Computed values

With HSE06, we obtain for potassium replacing gallium (K_Ga) in CuAu-I Ga0.5Al0.5As (ordered phase of the alloy) (remark: this charge state isn't settled) a shortest K–As bond length, q = +2 of 2.94 Å, a K displacement from the ideal lattice site, charge state +2 of 0.95 Å, a shortest K–As bond length, q = 0 of 2.86 Å, a K displacement from the ideal lattice site, charge state 0 of 1.04 Å, a shortest K–As bond length, q = -1 of 2.87 Å and a K displacement from the ideal lattice site, charge state -1 of 0.93 Å.